DFT-r2SCAN predicts that a H interstitial (H$_{i}$) in CoRh$_{18}$Zn$_{10}$B$_{8}$ (space group P4/mbm, tetragonal) has a binding energy of an extra hydrogen atom to the host lattice of -0.24 eV, an effective volume of one added hydrogen atom of 3.4 Å3 and a change in total magnetization of the cell upon insertion of one H atom of 0.10 Bohr magnetons. DFT-r2SCAN predicts that a H interstitial (H$_{i}$) in Fe$_{2}$Pt (space group I4$_{1}$/amd, tetragonal) has a binding energy of an extra hydrogen atom to the host lattice of -0.07 eV, an effective volume of one added hydrogen atom of 0.8 Å3, a change in total magnetization of the cell upon insertion of one H atom of -0.60 Bohr magnetons and a drop in the cell's total magnetization with one H atom added of 0.60 Bohr magnetons. DFT-r2SCAN predicts that a H interstitial (H$_{i}$) in monocalcium aluminate-II has a binding energy of an extra hydrogen atom to the host lattice of -2.36 eV, an effective volume of one added hydrogen atom of 1.7 Å3 and a change in total magnetization of the cell upon insertion of one H atom of 1 Bohr magnetons. DFT-r2SCAN gives a H interstitial (H$_{i}$) in Ti$_{5}$VC$_{6}$ (space group C2/m, monoclinic) a binding energy of an extra hydrogen atom to the host lattice of -1.20 eV, an effective volume of one added hydrogen atom of 3.1 Å3 and a change in total magnetization of the cell upon insertion of one H atom of 0.00 Bohr magnetons. DFT-r2SCAN predicts that a H interstitial (H$_{i}$) in Ti$_{4}$GeSi$_{3}$ (space group P2$_{1}$/m, monoclinic) has a binding energy of an extra hydrogen atom to the host lattice of -0.20 eV, an effective volume of one added hydrogen atom of 1.0 Å3 and a change in total magnetization of the cell upon insertion of one H atom of 0.00 Bohr magnetons. DFT-r2SCAN predicts that a H interstitial (H$_{i}$) in TaSiAs (space group P4/nmm, tetragonal) has a binding energy of an extra hydrogen atom to the host lattice of -1.32 eV, an effective volume of one added hydrogen atom of 7.2 Å3 and a change in total magnetization of the cell upon insertion of one H atom of 0.00 Bohr magnetons. DFT-r2SCAN predicts that a H interstitial (H$_{i}$) in MgAuGa (space group P$\bar{6}$2m, hexagonal) has a binding energy of an extra hydrogen atom to the host lattice of -0.66 eV, an effective volume of one added hydrogen atom of 5.3 Å3 and a change in total magnetization of the cell upon insertion of one H atom of 0.00 Bohr magnetons. DFT-r2SCAN predicts that interstitial H in HfNb5C6 (space group C2/m) has a binding energy of an extra hydrogen atom to the host lattice of -1.65 eV, an effective volume of one added hydrogen atom of 3.8 Å3 and a change in total magnetization of the cell upon insertion of one H atom of 0.00 Bohr magnetons.